Simulation summary

compound & theory & remark & ΔE$_{el}$ for the reaction [eV] & Δ$_r$G at 200 °C, p$_i$ = 1 bar for every gas [eV] & Δ$_r$G at 300 °C, p$_i$ = 1 bar for every gas [eV] & Δ$_r$G at 400 °C, p$_i$ = 1 bar for every gas [eV] \\
\hline
reaction Mo((CH3)3CN)2(N(CH3)2)2(g) + 3/4 NH3(g) → Mo(s) + 5/2 CH3C(CH3)NH(g) + 2 HN(CH3)2(g) + 1/4 CH3CN(g) & r²SCAN+rVV10//rev-vdW-DF2 & this method missed its lab check, putting depositions too far uphill & 1.99 & -0.58 & -1.08 & -1.58 \\